DFT results

orthorhombic Sr$_{3}$Ag$_{8}$In$_{3}$ [Immm, No. 71] was studied in r2SCAN, where its width of hyperbolic range equals 0.00 eV and its mean interband ε2 from 800 to 2500 nm equals 49.
Within r2SCAN, tetragonal Ta$_{6}$MoPd [I4/mmm, No. 139] is found to have a width of hyperbolic range of 0.00 eV and a mean interband ε2 from 800 to 2500 nm of 58.
Within r2SCAN, monoclinic CuGa [C2/m, No. 12] is found to have a width of hyperbolic range of 0.00 eV and a mean interband ε2 from 800 to 2500 nm of 42.
tetragonal VNi$_{6}$Ge [P4/mmm, No. 123] was studied in r2SCAN, where its width of hyperbolic range equals 0.00 eV and its mean interband ε2 from 800 to 2500 nm equals 62.